According to r²SCAN ΔSCF on r²SCAN+rVV10 geometries, an N atom (in C8H26N4Sn; bonded to H, 2 C and Sn; donating an H bond to O; N-C 1.46 Å, N-Sn 2.30 Å) of reacted Sn(NMe2)4 (turned into C8H26N4Sn (with H2 from the slab, on Ge)) on Si0.5Ge0.5(100) with Si–OH and Ge–H on every dimer, alternating sides along the dimer row (coverage 0.82 per nm²) (remark: its lab check passed, but had no case like this; one random arrangement of the alloy; other products may be lower) has a binding energy Eb of the nitrogen 1s level with respect to the vacuum level of the surface without adsorbates (calibrated to one measured line) of 403.84 eV.
At the LAK with a full core hole on r²SCAN geometries level, the mean spectrum of 8 random O atoms in amorphous indium gallium zinc oxide with an atomic ratio of In:Ga:Zn = 3:1:1 (defect-free, quenched sample 6, 1 eV broadening, energy scale calibrated to ZnO's measured peak) (remark: such values missed their lab check; a learned potential made the glass) shows an E_onset (O K-edge, σ = 0.25 Mb) of 531.80 eV, a center of mass of the O K-edge XAS spectrum between 528 and 548 eV of 538.39 eV, a X-ray absorption peak energy Ep (O K edge, 1st of 2 peaks) of 533.8 eV and an E_peak (O K-edge XAS, 2nd of 2 peaks) of 538.2 eV.
At the r²SCAN+rVV10 level, free-standing InSe monolayer with an Sn adatom (remark: a further charge may be stable) shows a thermodynamically stable charge state with the Fermi level at mid-gap of 1 e.
According to LAK on r²SCAN geometries, an O atom (bonded to 3 In and 1 Ga; 2.62 Å from the defect) at interstitial H (charge +1; as a hydroxyl; nearest metals Ga at 2.5 Å, In at 2.6 Å, In at 2.9 Å, In at 3.0 Å and In at 3.1 Å) in amorphous InGaO_x (In/Ga = 3/1) (remark: such values missed their lab check; a learned potential made the glass) has a C_Q (e²qQ/h) of ¹⁷O of -4.17 MHz.
At the HSE06 on r²SCAN geometries level, an O atom (bonded to 2 In, 1 Ga and 1 Zn at 1.89 to 2.43 Å) in amorphous indium gallium zinc oxide with an atomic ratio of In:Ga:Zn = 2:3:1 (defect-free, quenched sample 8) (remark: such values missed their lab check; a learned potential made the glass) shows a C_Q (e²qQ/h) of ¹⁷O of -1.73 MHz.
At the DFT (r2SCAN) level, an O atom (bonded to 3 Ga; 2.19 Å from the defect) at an O vacancy with one H 2.9 Å away (charge -1; as H on metal; the missing O was bonded to 3 Ga; the metals nearest to the vacant site are Ga at 1.6 Å, Ga at 1.6 Å, Ga at 2.1 Å, Ga at 3.4 Å and Ga at 3.4 Å) in amorphous GaZnO_x (Ga/Zn = 5/1) (remark: such values missed their lab check; a learned potential made the glass; metals trap two of the electrons) shows a C_Q (e²qQ/h) of ¹⁷O of 5.12 MHz and a quadrupolar asymmetry parameter ηQ of 0.51.
According to RPBE on r²SCAN+rVV10 geometries, a short-circuited MoN(0001)/Zn0.67Mg0.33O(0001)/MoN(0001) capacitor with a wurtzite film and Mo-terminated electrodes (8 cation planes thick, ordered alloy with zigzag chains of the rarer cation, NiAs-type MoN strained to fit the film, single domain) (remark: the same calculation in HSE06 missed its lab check; an interface reacted; carriers spilled into the film in r2SCAN+rVV10, so barriers and fields reflect a pinned band edge, not the interface) has an electron barrier height for polarization directed away from the interface of -0.45 eV, a Φn (P pointing toward the interface) of -0.86 eV, a depth of the valence-band maximum below the electrode Fermi level (P away from the interface) of 2.29 eV and a Φp (P pointing toward the interface) of 2.70 eV.
At the PBEsol on rescaled r²SCAN geometries level, an isolated 3.1 nm thick (0001) slab of Al3Pd2 (space group P-3m1, #164) (30 atomic layers, both faces Al-terminated and cut 1.02 Å above the next Pd layer) shows a g(EF), electronic density of states per atom at the Fermi level of 0.252 states/(eV atom).
According to hybrid DFT (HSE06), Ta_Al in wurtzite aluminium nitride (space group P63mc, #186) (charge +1, spin 1/2, about Cs symmetry, nucleus: Al with 4 N at 1.88 to 1.91 Å, 3.26 Å from the atom with the most spin) (remark: the isotropic part lacks core polarization) has an isotropic hyperfine parameter a for ²⁷Al of 26.7 MHz and a ²⁷Al anisotropic hyperfine constant b (A∥ = a + 2b) of 2.27 MHz.
At the optB88-vdW//rev-vdW-DF2 level, Rh(acac)(CO)2 on Rh(211) at a precoverage of 11.2 B per nm² (1.78 nm² cell, acac: acetylacetonate) (remark: the same calculation in rev-vdW-DF2 missed its lab check on clean surfaces; the surface itself rearranges) shows an adsorption energy (negative values indicate binding) of -3.37 eV.
At the rev-vdW-DF2//r²SCAN+rVV10 level, the reaction Cu* + ZrCl4(g) → [1 Zr in Cu's place, with 3 Cl adsorbed]* + CuCl(g) at a top Cu atom (originally bonded to 1 O) on bare Cu2O(111) (1.24 nm² cell) (remark: not checked against measurements; a state may be metastable) shows a reaction energy of the conversion of -1.18 eV.
According to PBEsol on HSE06 geometries, the H_i-Si_Hf associate in hafnium(IV) silicate (space group I41/amd, #141) (charge +2, spin 1/2, about C1 symmetry, nucleus: O with 1 Si at 1.61 Å and 2 Hf at 2.11 to 2.26 Å, 2.61 Å from the atom with the most spin) has an isotropic hyperfine interaction with the oxygen-17 nucleus of -1.72 MHz, an A_dip(¹⁷O) (A∥ = A_iso + 2A_dip) of -11.6 MHz, a ¹⁷O NQCC of -1.63 MHz and a spin-up minus spin-down electron count in the atom's Voronoi cell of 0.071 electrons.
According to r²SCAN on HSE06 geometries, the Cr_i-Au_Si associate in diamond cubic elemental silicon (charge -1, spin 2, about Cs symmetry, nucleus: Au with 4 Si at 2.32 to 2.48 Å and 1 Cr at 2.59 Å, part of the defect, 2.59 Å from the atom with the most spin) (remark: transition-metal guests' couplings missed their lab check; sensitive to the k-mesh; rough, as it's sensitive to the k-mesh) has an isotropic hyperfine parameter a for ¹⁹⁷Au of 12.7 MHz and a gold-197 anisotropic hf parameter b (A∥ = a + 2b) of -2.21 MHz.
According to binary-encounter-Bethe (BEB) theory on G0W0 levels//ωB97X-D3(BJ), gaseous W(CO)5(thf) (name: pentacarbonyl(tetrahydrofuran)tungsten) (remark: not checked against measurements) has a total ionization cross section at an incident electron energy of 50 eV of 31.5 Å², a total ionization cross section at an incident electron energy of 70 eV of 34.1 Å², a total ionization cross section at an incident electron energy of 100 eV of 33.9 Å², a total ionization cross section at an incident electron energy of 200 eV of 27.9 Å², a total ionization cross section at an incident electron energy of 500 eV of 16.9 Å² and a total ionization cross section at an incident electron energy of 1000 eV of 10.4 Å².
At the r²SCAN + a Boltzmann size-effect model level, In4NiCa (space group Cmcm, #63) ((110) top surface, current along [001], single crystal with fully diffuse surfaces) (remark: not checked against measurements; its bulk resistivity comes from a calculation that missed its lab check) shows a square-wire resistivity at 295 K and 5 nm linewidth of 48.0 μΩ cm, a square-wire resistivity at 295 K and 10 nm linewidth of 32.0 μΩ cm and a square-wire resistivity at 295 K and 20 nm linewidth of 23.4 μΩ cm.
According to DFT (r2SCAN), S substituting Si at the Σ3 (112)[1-10] symmetric tilt GB in Fm3̄m fluorite CoSi2 (one solute atom per 1.04 nm²) (remark: not checked against measurements; the fracture surfaces are metastable; the host has moments that may be an artifact) has a Δ(2γ_int) per solute atom in the Rice-Wang model, solute at its most stable site on either fracture surface (negative = embrittling) of -1.99 eV, a ΔW_sep per unit area with the solute on its preferred fracture surface, at the most stable site of -0.31 J m⁻² and a free-surface segregation energy ΔE_seg^FS in CoSi2, relative to the solute on a substitutional bulk site, for the most stable site on either fracture surface (negative = segregation favored) of -2.21 eV.
At the r²SCAN+rVV10 + harmonic transition-state theory on rescaled r²SCAN geometries and vibrations level, diffusion of interstitial Ar in wolfram (space group Im-3m, #229) (remark: not checked against measurements; the small cell strains the interstitial, raising its energy; the small cell strains the saddle, raising its energy; most of the impurity would be trapped at vacancies, so a measured diffusivity would be lower) shows a log10 diffusivity (m²/s, T = 100 °C) of -11.2, a log10 diffusivity (m²/s, T = 400 °C) of -9.4, a log10 diffusivity (m²/s, T = 800 °C) of -8.5, a diffusion activation energy Q (from the slope of the Arrhenius plot at 400 °C) of 0.30 eV and a log10 of the diffusion pre-exponential factor D0 (m²/s) at 400 °C of -7.1.
According to DD-r²SCAN, the Vac_C-Vac_C associate in carbon (space group Fd-3m, #227) (net spin 2 μB at charge 0 and 1 μB at charge -1) (remark: the spin is unsure; may be a broken-symmetry spin state) has a configuration-coordinate difference ΔQ between the q = 0 and q = -1 equilibrium geometries of 0.37 amu^½ Å and a largest shift in atomic position between the relaxed 0 and -1 charge states of 0.06 Å.
At the rev-vdW-DF2 level, HI adsorbed on Mo(110) precovered with 1.1 PhMe per nm² (1.75 nm² cell) (remark: this method missed its lab check on clean surfaces; an adsorbed state may be short-lived; the clean surface's cell may differ in width) shows an E_ads − E_ads(clean surface), positive if weaker of 0.06 eV.
According to RPBE//rev-vdW-DF2, the reaction Rh(CH2CHCH2)3(g) + AlH(CH3)2(g) → RhAl(s) + 11/3 CH3CHCH2(g) (remark: this method missed its lab check, putting depositions too far uphill) has a reaction energy (electronic) of -4.30 eV, a reaction free energy at 200 °C with each gas at 1 bar of -5.42 eV, a reaction free energy at 300 °C with each gas at 1 bar of -5.67 eV and a reaction free energy at 400 °C with each gas at 1 bar of -5.92 eV.
According to PBE0-D3(BJ)//ωB97X-D3(BJ), the gas-phase ligand exchange MoHCp(CO)3 + SiH3N(CH3)2 → Mo(N(CH3)2)Cp(CO)3 + SiH4 (remark: not checked against measurements; part of the path wasn't followed, so the barrier may be higher) has an activation enthalpy ΔH‡ at 298 K for the singlet pathway from isolated reactants of 233.0 kJ/mol.
According to DFT (r2SCAN), a single H atom inserted into amorphous Ti47N33O20 (mean over cells, without zero-point energy) (remark: not checked against measurements; for H in metallic glasses such barriers are mostly above the measured ones; a learned potential made the glass) has an activation energy for permeation per atom relative to H2 gas of 1.20 eV and an Ea,diff of 1.75 eV.
At the PBEsol on HSE06 geometries level, Ca on Ga's site next to Si on Ga's site in beta-Ga2O3 (space group C2/m) (charge +1, spin 1/2, on the Ga site with 4 O at a mean 1.84 Å and the Ga site with 6 O at a mean 2.00 Å, about C1 symmetry, nucleus: O with 3 Ga at 1.86 to 1.97 Å, 2.71 Å from the atom with the most spin) shows an isotropic hyperfine interaction with the oxygen-17 nucleus of -6.54 MHz, an A_dip(¹⁷O) (A∥ = A_iso + 2A_dip) of -12.5 MHz, a ¹⁷O NQCC of 6.03 MHz and a spin-up minus spin-down electron count in the atom's Voronoi cell of 0.078 electrons.
At the rev-vdW-DF2 level, single Pt adatom on a freestanding 1T-ZrSe2 monolayer (remark: not checked against measurements) shows a defect formation energy in the neutral charge state, with the Pt chemical potential set by fcc Pt of 0.89 eV.